Calculated properties

According to PBE0-D3(BJ)//ωB97X-D3(BJ), the product complex of the gas-phase ligand exchange Rh(C2H4)2(acac) + BH3 → RhH(C2H4)2 + BH2OC(CH3)(CHC(CH3)(O)) (singlet; acac: acetylacetonate) (remark: not checked against measurements) has a relative enthalpy ΔH at 298 K (isolated reactants taken as zero) of -134.3 kJ/mol. According to ωB97M-V//ωB97X-D3(BJ), gas-phase Co(CO)2(NO)⁺ production via e⁻ + Co(CO)2(NO)(N2) → Co(CO)2(NO)⁺ + N2 + 2e⁻ (remark: not checked against measurements; spin-contaminated) has a 0 K thermochemical threshold energy of 7.72 eV. According to PBE0-D3(BJ)/SMD//B3LYP-D4, the cleavage of the In–Sb bond by H3PO4 in water for the In(OH)2(H2O)-SbH2 cluster model of InSb (3 additional explicit waters, etchant concentration 1 mol/L, via initial coordination of the entering group to the metal) (remark: this method missed its lab check; includes the metal's uptake of water; the metal may hold too few waters) has a product-complex free energy at 25 °C, referenced to the free reactants of 20.6 kJ/mol. According to r2SCAN + spin-orbit coupling, LaTe3 in Cmcm (r²SCAN geometry, a < c < b setting) (remark: without dispersion, so weakly bound layers or chains may lie too far apart) has an average Fermi velocity of 14.1 ×10⁵ m/s. According to RPBE+D4, Mo self-diffusion along the metastable form of the coincidence interface of Mo(110) with two sheets of graphene (16:22 coincidence cell, 6.2° rotation, graphene strained -0.1% and -2.6%) (remark: the same calculation in r2SCAN missed its lab check; an idealized interface; its dispersion energy is unsure; the clean interface may be only metastable) has a Q along [-111] (formation + migration) of 2.52 eV, a Q along [1-12] (formation + migration) of 2.52 eV and a minimum activation energy over directions, referenced to bulk diffusion of -2.03 eV. According to PBEsol on rescaled r2SCAN geometries, a freestanding NW (wire axis ∥ [110], D = 1.21 nm) of TiN in Fm-3m (modeled as a periodic Ti18N18 cell of 36 atoms) (remark: this method missed its lab check on elements' work functions) has an electron work function of 4.03 eV. According to detailed balance with unit sticking on RPBE//rev-vdW-DF2, Al(C2H5)I2 adsorbed on Al-terminated γ-TiAl(110) (remark: the same calculation in rev-vdW-DF2 missed its lab check on binding energies; some starts fell apart, so it may be short-lived) has a log10 of the desorption rate constant in s⁻¹ at 200 °C of 8.2, a log10 of the desorption rate constant in s⁻¹ at 300 °C of 9.8 and a log10 of the desorption rate constant in s⁻¹ at 400 °C of 10.9. At the r2SCAN + Landauer transport level, Si substituting for Co at the Σ3 (112)[1-10] symmetric tilt grain boundary in fluorite CoSi2 (solute coverage 2.89 atoms/nm²) (remark: this method missed its lab check on pure metals' clean boundaries; the solute changed the boundary's structure; may not be converged) shows an added area-specific resistance vs. the undoped boundary of 0.12 fΩ m², a specific resistance of 1.83 fΩ m², a mean reflection coefficient for electrons of 59.8 % and an area-normalised Landauer conductance, G/A of 0.3266 ×10¹⁵ S/m². According to transition-state theory on rev-vdW-DF2//r2SCAN+rVV10 (no better than guessing on published processes), the initial uptake of Mo(C6H6)2 after the inhibitor acetylacetone (enol) (100 Pa; a layer with a one-molecule gap in each cell wherever it stays) on bare Mo(110) vs. a-SiO2 (4.1 OH/nm²) (precursor partial pressure 10 Pa) (remark: this method missed its lab check on sticking probabilities; first steps on ideal surfaces, not a film's selectivity; one patch of a glass that a learned potential made; the limits are for a further step that takes 1 s or no time; the slab has a lower form; this approach missed its lab check on selectivity; uptake on Mo(110) is rough; uptake on SiO2 may be too low) has a lower limit of log10 r_uptake(Mo(110)) − log10 r_uptake(SiO2) at 150 °C of -19.2, a lower limit of log10 r_uptake(Mo(110)) − log10 r_uptake(SiO2) at 250 °C of -15.6, a lower limit of log10 r_uptake(Mo(110)) − log10 r_uptake(SiO2) at 350 °C of -13.1, a log10(uptake rate on Mo(110) / uptake rate on SiO2) at 150 °C, upper limit of -15.8, a log10(uptake rate on Mo(110) / uptake rate on SiO2) at 250 °C, upper limit of -10.2 and a log10(uptake rate on Mo(110) / uptake rate on SiO2) at 350 °C, upper limit of -6.4. According to rev-vdW-DF2 on r2SCAN+rVV10 geometries, one Hf atom on free-standing pristine monolayer 1H-MoTe2 (remark: the same calculation in r2SCAN+rVV10 missed its lab check) has a binding energy at the most stable site, relative to the free atom (positive = bound) of 5.53 eV. According to rev-vdW-DF2, the reaction Ta(CH3O)5* → Ta(CH3O)4* + CH3O* on Si-terminated TaSi2(10-12) (remark: this method puts whole depositions too far uphill) has a surface reaction energy ΔE, each adsorbate in its own cell of -0.77 eV. According to optB88-vdW//rev-vdW-DF2, SiHF3/PtSi(011), Si-terminated, axes b < a < c (remark: the same calculation in rev-vdW-DF2 missed its lab check) has a surface binding energy of the adsorbate, Eb (negative if bound) of -0.30 eV and a formation energy referenced to gas-phase HF, SiH4 and H2 of -4.36 eV. At the rev-vdW-DF2//r2SCAN+rVV10 level, the reaction HfCp(NMe2)3 → C11H22HfN3* + H* (by C-H scission; HfCp(NMe2)3 = (cyclopentadienyl)tris(dimethylamido)hafnium) at a full inhibitor layer of CF3COOH (bound by CF3COOH → C2OF3* + O* + ½ H2; 3.4 per nm²), less one molecule per cell, on clean W(110) surface (1.48 nm² supercell) (remark: not checked against measurements; a product has no bond to the surface, and might desorb) shows a ΔE_rxn (separated reactants → adsorbed products) of -1.70 eV. At the ωB97M-V//ωB97X-D3(BJ) level, gas-phase bond cleavage in COBr2⁻ yielding CBr2 + O⁻ (remark: not checked against measurements) shows a fragmentation energy at 0 K of 7.72 eV. At the harmonic transition-state theory on optB88-vdW//rev-vdW-DF2 level, the reaction MoHCp2* → MoH(Cp)* + (Cp)* on Si-terminated Mo3Si(110) (remark: the same calculation in rev-vdW-DF2 missed its lab check on barriers) shows a log10 of the forward rate constant in s⁻¹ at 200 °C of 10.9, a log10 of the forward rate constant in s⁻¹ at 300 °C of 11.2, a log10 of the forward rate constant in s⁻¹ at 400 °C of 11.3 and a base-10 logarithm of the per-site reverse rate constant in s⁻¹ at 300 °C and unit coverages of -0.1. According to r2SCAN+rVV10, wurtzite Al0.75Sc0.25N with La on 8.33% of the cation sites ((0001) film at 0% biaxial strain, one quasi-random Al32Sc12La4N48 cell) has a cell volume normalized per cation site of 23.90 Å³, a c/a ratio of 1.547, an average internal parameter u of 0.3932 and an average biaxial film stress σf (compressive negative) of 0.0 GPa.